We ran LC-ωPBE on P on the O site in beta-beryllium oxide (on 1 of 16 sublattice sites) and found that its computed energy gap between occupied and unoccupied states is 7.687 eV, its total spin magnetic moment of the cell is 1 μB and its largest atomic spin magnetic moment is 0.369 μB.
When a neutral N-on-In antisite (site 1 of 6) in In6NP5 (P3m1) (36-atom cell) is calculated with HISS, the computed energy gap between occupied and unoccupied states is 0.040 eV.
When Li substituting for Mo in scheelite-type BaMoO4 (I41/a) (1 in 8) is calculated with HSE06, the computed energy gap between occupied and unoccupied states is 0.000 eV, the total spin magnetic moment of the cell is 5 μB and the largest atomic spin magnetic moment is 1.068 μB.
When Ba5CrN5 (C2/m) is calculated with r2SCAN50, the computed energy gap between occupied and unoccupied states is 2.033 eV.
We ran HSE06 on Sc substituting for Zr in ZrPdSi (Pnma) (1 in 8) and found that its computed energy gap between occupied and unoccupied states is 0.000 eV.
We ran SCAN+rVV10 on a neutral Cd interstitial in CdO (P63mc) (32-atom cell) and found that its computed energy gap between occupied and unoccupied states is 0.000 eV.
When Mn substituting for Ru in RuAl2 (Fddd) (25% Mn) is calculated with PBEsol (remark: doubtful: the moment doesn't fit the electron count, so bands are partly filled on this k-mesh), the computed energy gap between occupied and unoccupied states is 0.000 eV.
When N on the C site in Y<sub>2</sub>CS (P6<sub>3</sub>/mmc, No. 194) (on 1 of 8 sublattice sites) is calculated with LDA, the computed energy gap between occupied and unoccupied states is 0.000 eV.
When C on the N site (site 1 of 8) in In<sub>2</sub>Ga<sub>3</sub>Al<sub>3</sub>N<sub>8</sub> (R3m, No. 160) (12.5% C-doped) is calculated with LDA (VWN), the computed energy gap between occupied and unoccupied states is 0.000 eV.
We ran r2SCANh on a neutral Se monovacancy (next to 4 Hg) in Cd<sub>3</sub>Hg<sub>3</sub>S<sub>4</sub>Se<sub>2</sub> (P3m1, No. 156) (36 atoms/cell) and found that its computed energy gap between occupied and unoccupied states is 1.388 eV.
When Cs<sub>2</sub>TlTiCl<sub>6</sub> (R-3, No. 148) is calculated with HSE06, the computed energy gap between occupied and unoccupied states is 2.714 eV and the largest atomic spin magnetic moment is 0.882 μB.
We ran LC-ωPBE on Pb<sub>3</sub>Sn<sub>2</sub>S<sub>4</sub>Se (C2, No. 5) and found that its computed energy gap between occupied and unoccupied states is 4.268 eV.
We ran HSE06+D3(BJ) on Cl substituting for Se (site 3 of 3) in SbSe (P-3m1) (1 in 24) and found that its computed energy gap between occupied and unoccupied states is 0.000 eV.
We ran HSE06 on Si substituting for Ga in In3GaAl4P8 (P3m1) (1 in 4) and found that its computed energy gap between occupied and unoccupied states is 0.000 eV.
When P substituting for S (next to 2 Ca and 4 Sn) in CaSn3S4 (Cmmm) (1 in 16) is calculated with HSE06, the computed energy gap between occupied and unoccupied states is 0.000 eV.
When Pt on the Pd site in Sr<sub>6</sub>PdNi (P-31c, No. 163) (on 1 of 4 sublattice sites) is calculated with HISS (remark: doubtful: the moment doesn't fit the electron count, so bands are partly filled on this k-mesh), the computed energy gap between occupied and unoccupied states is 0.000 eV, the total spin magnetic moment of the cell is 1.5 μB and the largest atomic spin magnetic moment is 0.168 μB.
We ran SCAN0 on Hf on the Nb site in KNbO<sub>3</sub> (potassium niobate) (Fd-3m, No. 227) (on 1 of 8 sublattice sites) and found that its computed energy gap between occupied and unoccupied states is 0.000 eV, its total spin magnetic moment of the cell is 1 μB and its largest atomic spin magnetic moment is 0.094 μB.
When H on the O site in CrGaB<sub>2</sub>O<sub>6</sub> (R-3, No. 148) (on 1 of 24 sublattice sites) is calculated with HSE06, the computed energy gap between occupied and unoccupied states is 2.165 eV, the total spin magnetic moment of the cell is 13 μB and the largest atomic spin magnetic moment is 3.667 μB.
When a neutral N monovacancy (site 2 of 4) in InAlN<sub>2</sub> (Pmn2<sub>1</sub>, No. 31) (32 atoms/cell) is calculated with DSH, the computed energy gap between occupied and unoccupied states is 0.000 eV.
When a neutral Br monovacancy (site 2 of 3) in Na<sub>3</sub>VBr<sub>6</sub> (C2, No. 5) (30 atoms/cell) is calculated with HSE06, the computed energy gap between occupied and unoccupied states is 0.806 eV, the total spin magnetic moment of the cell is 7 μB and the largest atomic spin magnetic moment is 2.622 μB.
We ran rev-vdW-DF2 on Re on the Ge site in Ge<sub>2</sub>As<sub>2</sub>Te<sub>5</sub> (P-3m1, No. 164) (25% Re-doped) (remark: doubtful: the moment doesn't fit the electron count, so bands are partly filled on this k-mesh) and found that its computed energy gap between occupied and unoccupied states is 0.000 eV.
When a neutral P monovacancy (site 2 of 2) in Ga<sub>7</sub>P<sub>2</sub>AsSb<sub>4</sub> (R3m, No. 160) (42 atoms/cell) is calculated with PBEsol (remark: doubtful: it relaxed to a cell whose proportions differ from the given one's by over 8%), the computed energy gap between occupied and unoccupied states is 0.000 eV.
When S on the Te site (next to 1 Hg and 3 Mg) in MgHg<sub>3</sub>SeTe<sub>3</sub> (R3m, No. 160) (on 1 of 12 sublattice sites) is calculated with HSE06, the computed energy gap between occupied and unoccupied states is 0.143 eV.
When a neutral O monovacancy (next to 1 Os) in double perovskite Ca<sub>2</sub>OsInO<sub>6</sub> (40 atoms/cell) is calculated with PBEsol (remark: not the ground state), the computed energy gap between occupied and unoccupied states is 0.153 eV.
We ran optB88-vdW on CdHg7S4Se4 (Pm) and found that its computed energy gap between occupied and unoccupied states is 0.000 eV.
We ran r2SCAN+rVV10 on Ag on the Bi site in MgBi<sub>2</sub>O<sub>6</sub> (P4<sub>2</sub>/mnm, No. 136) (on 1 of 8 sublattice sites) and found that its computed energy gap between occupied and unoccupied states is 0.131 eV.
When As substituting for Se in Cd3HgS3Se (Amm2) (1 in 4) is calculated with vdW-DF3-opt1, the computed energy gap between occupied and unoccupied states is 0.000 eV.
When Va_Li (q = 0) (12-fold site) in Li7AuN2 (Cmmm) (40-atom simulation cell) is calculated with PBEsol, the computed energy gap between occupied and unoccupied states is 0.000 eV.
We ran r2SCAN on Sn on the Sb site (site 1 of 2) in In<sub>2</sub>AsSb (P1, No. 1) (on 1 of 8 sublattice sites) and found that its computed energy gap between occupied and unoccupied states is 0.000 eV.
We ran LDA on a neutral Se monovacancy (3-fold site) in Sb<sub>4</sub>Se<sub>3</sub> (R-3m, No. 166) (28 atoms/cell) and found that its computed energy gap between occupied and unoccupied states is 0.000 eV.
We ran HSE06 on Pb on the In site (site 3 of 3) in In<sub>3</sub>AlAs<sub>2</sub>Sb<sub>2</sub> (Pm, No. 6) (on 1 of 12 sublattice sites) and found that its computed energy gap between occupied and unoccupied states is 0.000 eV.
When a neutral In vacancy (site 5 of 7) in In7GaAsSb7 (P1) (48-atom cell) is calculated with r2SCAN (remark: doubtful: the moment doesn't fit the electron count, so bands are partly filled on this k-mesh), the computed energy gap between occupied and unoccupied states is 0.000 eV.